crystal & symmetry & method & remark & net magnetic moment [μB per atom] \\
\hline
Ag$_6$GeO$_4$(SO$_4$) & No. 141 & r2SCAN & - & 0.0 \\
Pb$_7$PdZr$_8$O$_{24}$ & No. 8 & B3LYP & the magnetic order is undecided & 0.1 \\
Ho$_3$AlC$_3$ & No. 51 & r²SCAN+rVV10 & 4f moments left out & 0.0 \\
VNiAs & No. 62 & r2SCAN & - & 0.0 \\
PbMg$_{17}$Zn$_{18}$Se$_{18}$S$_{18}$ & No. 156 & r²SCANh & - & 0.0 \\
La2CdBi4 & P-4m2 & r²SCAN+rVV10 & - & 0.0 \\
Nb$_3$WS$_8$ & No. 160 & r²SCAN+rVV10 & the magnetic order is undecided & 0.2 \\
NaZn$_4$As$_3$ & No. 166 & r2SCAN & - & 0.0 \\
Si2BP & I-42d & HSE06 & - & 0.0 \\
BiSnO$_2$Cl & No. 63 & r²SCAN+rVV10 & - & 0.0 \\
full-Heusler Fe2NbGa & Fm-3m & r2SCAN & - & 0.0 \\
Ho$_3$GeSi$_4$ & No. 190 & PBEsol & 4f moments left out & 0.0 \\
SrGeSe$_2$ & No. 26 & r2SCAN & - & 0.0 \\
NiZr$_{24}$W$_7$N$_{48}$ & No. 8 & r2SCAN & - & 0.0 \\
YNiGe & No. 62 & r2SCAN & - & 0.0 \\
Ca$_{24}$Hf$_3$IrO$_{32}$ & No. 221 & r2SCAN & the magnetic order is undecided & 0.0 \\
tungsten(II) chloride & No. 64 & r2SCAN & - & 0.0 \\
Bi$_2$CoO$_6$ & No. 150 & r2SCAN & the magnetic order is undecided & 0.0 \\
CaMg9Au2 & I41/amd & r2SCAN & - & 0.0 \\
La$_3$HgN & No. 12 & r2SCAN & - & 0.0 \\
Cu$_4$MnTe$_4$ & No. 121 & r2SCAN & - & 0.4 \\
Ni$_8$Si$_2$As & No. 12 & r²SCAN+rVV10 & - & 0.0 \\
YZr$_5$ & No. 189 & r2SCAN & - & 0.0 \\
La8Ir24Al15Si & Cmm2 & PBEsol & - & 0.0 \\
NiGa$_5$ & No. 140 & r2SCAN & - & 0.0 \\
GaSbTe$_2$ & No. 160 & r²SCAN+rVV10 & - & 0.0 \\
Bi$_{15}$Sc$_{16}$OsO$_{48}$ & No. 1 & r2SCAN & the magnetic order is undecided & 0.0 \\
YAg$_8$Al$_7$O$_{16}$ & No. 164 & r²SCANh & - & 0.0 \\
Ag$_{16}$Cd$_7$SnSi$_8$S$_{32}$ & No. 8 & r²SCANh & - & 0.0 \\
Ca$_2$VO$_4$Br & No. 57 & r2SCAN & - & 0.0 \\
rubidium rhodizonate & No. 12 & r2SCAN & - & 0.0 \\
Ti$_2$TaMo$_2$ & No. 139 & r2SCAN & the magnetic order is undecided & 0.2 \\